DFT results

With HSE12s, we obtain for a (10$\bar{1}$0) slab of Ba$_{2}$PdSn$_{6}$ (P$\bar{3}$m1, #164) (d$_{slab}$ = 11.9 Å) a calculated band gap of 0.00 eV.
With HSE06, we obtain for a (100) slab of LaPdSn$_{2}$ (Cmcm, #63) (d$_{slab}$ = 6.7 Å) (remark: doubtful: it includes the strain energy of another functional's geometry) a surface energy of 1.02 J/m2.
With r²SCAN, we obtain for a (11$\bar{2}$0) slab of MnPtAl (P6$_{3}$/mmc, #194) (d$_{slab}$ = 6.4 Å) a calculated band gap of 0.00 eV.
Calculations on the (11-20) surface of WCoNi2Si5 (P3m1) (7.5 Å film) with vdW-DF-cx yield a work function of 4.68 eV.